Simulation summary

amorphous ZrO2-Ta2O5-HfO2 (26.6 mol% Ta2O5 and 12.7 mol% HfO2, balance ZrO2) by r2SCAN+rVV10 (remark: a learned potential made the glass) -> electronic dielectric constant 4.68, static dielectric constant 24.6